DFT results

| compound | theory | remark | result |
|---|---|---|---|
| Os(0001) on Pb-ended PbTiO3(100) (tetragonal perovskite structure) | r²SCAN+rVV10 with HSE06 band edges | - | Schottky barrier height for electrons 1.03 eV |
| hexagonal Cr2AlC(0001) deposited on cubic RuSi(100) | r²SCAN+rVV10 | this method failed a lab check: work of separation | interfacial work of separation 4.83 J m⁻² |